First-principles data

crystal, symmetry, method, result
tetragonal CuGeAs2, "I-42d, #122", r2SCAN, principal component of the electric field gradient at the copper site 0.62 ×10²¹ V/m²; quadrupole asymmetry parameter for copper 0.00; magnitude of CQ(Cu) 3.28 MHz; maximum copper nuclear quadrupole resonance (NQR) frequency 1.64 MHz; principal component of the electric field gradient at the germanium site 0.30 ×10²¹ V/m²; quadrupole asymmetry parameter for germanium 0.00
tetragonal Al2CuZr8, "P4/mmm, #123", r2SCAN, principal component of the electric field gradient at the copper site -3.46 ×10²¹ V/m²; quadrupole asymmetry parameter for copper 0.00; magnitude of CQ(Cu) 18.4 MHz; maximum copper nuclear quadrupole resonance (NQR) frequency 9.19 MHz; principal component of the electric field gradient at the aluminum site -0.01 ×10²¹ V/m²
tetragonal TiFeMgO4, "P4_1, #76", r2SCAN+U, principal component of the electric field gradient at the titanium site -0.45 ×10²¹ V/m²; quadrupole asymmetry parameter for titanium 0.99; magnitude of CQ(Ti) 2.69 MHz; maximum titanium nuclear quadrupole resonance (NQR) frequency 0.515 MHz
orthorhombic Ga2CoLa5, "Pbam, #55", r2SCAN, principal component of the electric field gradient at the cobalt site 13.7 ×10²¹ V/m²; quadrupole asymmetry parameter for cobalt 0.11; magnitude of CQ(Co) 139 MHz; maximum cobalt nuclear quadrupole resonance (NQR) frequency 29.8 MHz; principal component of the electric field gradient at the gallium site -2.20 ×10²¹ V/m²; quadrupole asymmetry parameter for gallium 0.69
orthorhombic Ga2Sr4Ba, "Cmmm, #65", r2SCAN, principal component of the electric field gradient at the barium site 5.50 ×10²¹ V/m²; quadrupole asymmetry parameter for barium 0.01; magnitude of CQ(Ba) 31.4 MHz; maximum barium nuclear quadrupole resonance (NQR) frequency 15.7 MHz; principal component of the electric field gradient at the gallium site -4.62 ×10²¹ V/m²; quadrupole asymmetry parameter for gallium 0.07
orthorhombic Ga3RhHf4, "Pmm2, #25", r2SCAN, principal component of the electric field gradient at the rhodium site -7.16 ×10²¹ V/m²; quadrupole asymmetry parameter for rhodium 0.82
Cu5Au2Si, I4/mmm, r2SCAN, principal component of the electric field gradient at the silicon site 0.98 ×10²¹ V/m²; quadrupole asymmetry parameter for silicon 0.00
TiCrNi6, P-6m2, r2SCAN, principal component of the electric field gradient at the titanium site -0.96 ×10²¹ V/m²; quadrupole asymmetry parameter for titanium 0.00; magnitude of CQ(Ti) 5.73 MHz; maximum titanium nuclear quadrupole resonance (NQR) frequency 1.23 MHz; principal component of the electric field gradient at the chromium site -0.38 ×10²¹ V/m²; quadrupole asymmetry parameter for chromium 0.00
orthorhombic RhPd2Si, "Fmmm, #69", r2SCAN, principal component of the electric field gradient at the rhodium site -3.81 ×10²¹ V/m²; quadrupole asymmetry parameter for rhodium 0.77; principal component of the electric field gradient at the silicon site -3.52 ×10²¹ V/m²; quadrupole asymmetry parameter for silicon 0.57
tetragonal Ni4CaAs2, "P4_2/mnm, #136", r2SCAN, principal component of the electric field gradient at the calcium site -1.35 ×10²¹ V/m²; quadrupole asymmetry parameter for calcium 0.02; magnitude of CQ(Ca) 1.33 MHz; maximum calcium nuclear quadrupole resonance (NQR) frequency 0.286 MHz; principal component of the electric field gradient at the nickel site -1.65 ×10²¹ V/m²; quadrupole asymmetry parameter for nickel 0.65
orthorhombic TiTe3, "Cmcm, #63", r2SCAN+rVV10, principal component of the electric field gradient at the titanium site 0.97 ×10²¹ V/m²; quadrupole asymmetry parameter for titanium 0.16; magnitude of CQ(Ti) 5.78 MHz; maximum titanium nuclear quadrupole resonance (NQR) frequency 1.23 MHz
orthorhombic GaRh2La2, "Cmce, #64", r2SCAN, principal component of the electric field gradient at the lanthanum site -8.81 ×10²¹ V/m²; quadrupole asymmetry parameter for lanthanum 0.14; magnitude of CQ(La) 43.9 MHz; maximum lanthanum nuclear quadrupole resonance (NQR) frequency 9.38 MHz; principal component of the electric field gradient at the rhodium site -10.4 ×10²¹ V/m²; quadrupole asymmetry parameter for rhodium 0.32